Simulation summary

NbNi2 (#227) / PBEsol / electronic DOS in a window of about ±0.4 eV centered on the Fermi energy 1.426 states/eV per atom
Hf7PdN8 (#8), small pair separation / PBEsol / electronic DOS in a window of about ±0.4 eV centered on the Fermi energy 0.235 states/eV per atom
Y3NbRu4 (#123), neutral Ru_Nb, simulation box of 32 atoms / HSE06 / electronic DOS in a window of about ±0.4 eV centered on the Fermi energy 0.435 states/eV per atom
Sc7In (Fm-3m), neutral In-on-Sc antisite (next to 2 In and 10 Sc), 32-atom cell / rMS-RPBEl / electronic DOS in a window of about ±0.4 eV centered on the Fermi energy 1.422 states/eV per atom
W3VS4Se4 (#156) / LDA / electronic DOS in a window of about ±0.4 eV centered on the Fermi energy 0.230 states/eV per atom / spin polarization near the Fermi level -4.17 % / max. atomic spin moment ms 0.458 μ_B
CaRhZn (#12), Ag_Zn, on 1 of 12 sublattice sites / HSE06 / electronic DOS in a window of about ±0.4 eV centered on the Fermi energy 0.376 states/eV per atom
Co7Cu3 (P3m1), Ni substituting for Co (site 7 of 7), 14.3% Ni / WC / electronic DOS in a window of about ±0.4 eV centered on the Fermi energy 0.871 states/eV per atom / spin polarization near the Fermi level -55.23 % / net spin magnetisation per cell 10.13 μ_B / max. atomic spin moment ms 1.667 μ_B
BaPd6Ge4 (#187), neutral Ge_i, simulation box of 33 atoms / r2SCAN+SOC / electronic DOS in a window of about ±0.4 eV centered on the Fermi energy 0.393 states/eV per atom
SrRh6Ge3Si (P-6m2) / r²SCAN / electronic DOS in a window of about ±0.4 eV centered on the Fermi energy 0.384 states/eV per atom
TaMo3S6Se2 (#187), P_S (site 3 of 3), on 1 of 18 sublattice sites / MVS / electronic DOS in a window of about ±0.4 eV centered on the Fermi energy 0.261 states/eV per atom
Ti2Pt3Cu3 (#155) / vdW-DF2 / electronic DOS in a window of about ±0.4 eV centered on the Fermi energy 0.421 states/eV per atom
Ta3Bi2S6 (#193), neutral He_i, simulation box of 44 atoms / GAM / electronic DOS in a window of about ±0.4 eV centered on the Fermi energy 0.372 states/eV per atom